DFT results

| compound | symmetry | system | theory | remark | result |
|---|---|---|---|---|---|
| triclinic Ni₃ZnSi₂ | P1 | - | r2SCAN meta-GGA | - | E_f -0.43 eV atom⁻¹ |
| In2AlN3 | Imm2 | - | r2SCAN+rVV10 | - | shear elastic modulus 74 GPa; elastic modulus 193 GPa |
| rhombohedral Ca₇SnTa₁₂O₃₈ | R3 | - | r2SCANh | - | volume per atom 13.8 Å^3/atom |
| monoclinic Sc₂Sn₂O₇ | P2₁/m | - | r2SCAN+rVV10 | - | mass per unit volume 4.97 g/cm^3; signed distance to the hull of all other phases (positive above) 254 meV per atom; E_coh 5.80 eV atom⁻¹ |
| thortveitite (scandium disilicate) | - | - | r2SCAN+rVV10 | - | calculated bandgap 4.97 eV |
| MgCoSi2 | Cmcm | (010) surface | RPBE | - | RPBE molecular adsorption energy of H₂O -0.72 eV |
| rhombohedral HgAlSbTe | R3m | - | a fit to the RPA's screening (on r2SCAN's bands) | - | screening parameter μ 1.13 Å⁻¹ |
| monoclinic Zn₁₆O₁₅Se | Cm | - | r2SCAN meta-GGA | - | volume per atom 12.3 Å^3/atom |
| cubic NaBaRhH₆ | F4̄3m | calcium atom occupying a sodium lattice site (Ca(Na)) | the study of a defect in HSE06 (with r2SCAN's lattice and size correction) | - | HSE06 trap depth of the deepest defect level, relative to the nearest band edge 0.17 eV; dopant donor ionisation energy from the conduction-band edge calculated with HSE06 0.17 eV |
| matlockite-type strontium fluorochloride | - | - | r2SCAN meta-GGA | - | net spin moment 0.00 μ_B/atom |
| CdO | Fm-3m | interstitial F | r2SCAN meta-GGA | - | relaxation volume of one F interstitial 14.6 Å³; difference in total cell magnetic moment (with minus without one interstitial F atom) 0.00 μ_B |
| monoclinic SbO(PO₄) | C2/c | - | r2SCAN+rVV10 | - | mass per unit volume 4.49 g/cm^3; signed distance to the hull of all other phases (positive above) -104 meV per atom; E_coh 4.90 eV atom⁻¹ |
| LiNb2CS2 | P3m1 | no spin | r2SCAN meta-GGA | - | E_f -1.16 eV atom⁻¹ |
| Cu2GeTe2Se | Cmc21 | - | HSE06 hybrid DFT | - | valence band complexity factor Nv*K* from HSE06 1.0; smallest eigenvalue of the HSE06 hole effective mass tensor 0.39 m₀; largest eigenvalue of the HSE06 hole effective mass tensor 1.75 m₀; min[E_VB1(k) − E_VB2(k)] for the top two valence bands near the VBM (HSE06) 0.09 eV; assured hole Fermi surface complexity factor (HSE06) 1.0; assured valence-band density of states effective mass at the HSE06 level 0.60 m₀ |
| orthorhombic CuGeAsS | Pmn2₁ | (010)-oriented surface | r2SCAN meta-GGA | on (010), nearest to S | DFT-r2SCAN reaction barrier for H₂ dissociation starting from the free molecule and clean surface 1.933 eV; kinetic barrier to dissociation of surface-bound H₂ with the r2SCAN meta-GGA 2.01 eV; r2SCAN transition-state energy for H₂ dissociation 1.93 eV |
| trigonal LuCuS₂ | P3m1 | - | the study of doping limits (r2SCAN, against HSE06's band edges) | - | upper limit of the Fermi level under n-type doping, measured down from the CBM 1.23 eV; p-type doping limit above the VBM 0.24 eV; doping limit (lesser of n-type and p-type) 0.24 eV |